Calculated properties

compound, symmetry, system, functional, remark, maximum zone-center phonon frequency (no LO-TO splitting) [1/cm]
BrI₂Li₂Na, I4/mmm, under an applied pressure of 2 GPa, AM05, without LO-TO splitting, 199
La₄PbRh₄Si₃, I4mm, fixed Y₄Rh₄PbSi₃ cell, PBEsol, without LO-TO splitting, 363
Ca3PdAg2, P4/mmm, -, PBEsol, without LO-TO splitting, 221
CuNZr₂, R3m, -, PBEsol, without LO-TO splitting, 517
As₂PSc₆Se₃, C2/m, +1.2% [100] uniaxial strain, PET-OMat-S (machine-learned potential), without LO-TO splitting, 296
TiNb2Ru, F-43m, at 9 GPa, PET-OMat-S (machine-learned potential), without LO-TO splitting, 260
GeSe₂ (germanium diselenide), P6₃mc, ε_biax = -1.5% in the (0001) plane, r²SCAN+rVV10, without LO-TO splitting, 307
B₃GaP₄, P3m1, -, r2SCAN, without LO-TO splitting, 766